First-principles data

With HISS, we obtain for (V_N + S) near the interface of polar-oriented GaN with overlying Si$_{3}$N$_{4}$ (1.4 Å deep in GaN, interface 1, Ga-face (0001) GaN/Si$_{3}$N$_{4}$) (remark: one site in one model; shallow levels aren't counted) a lowest-energy charge state over the entire GaN bandgap of 1 e.